First-principles data

With DFT-PBEsol, we obtain for tetragonal SrHfO3 (I4/mcm, #140) an electron band mass of 0.62 m_0.

Calculations on tungstenite (WS2) (P63/mmc, #194) with rev-vdW-DF2 yield an electron band mass of 0.53 m_0.

Calculations on ordered Sn0.5Ge0.5S2 (P2/m, #10) with LDA (VWN) (remark: doubtful) yield an electron band mass of 0.48 m_0.

Calculations on a 2D form of P-AuBr (number of layers: 4) with r2SCAN+D3(BJ) yield an electron band mass of 0.68 m_0.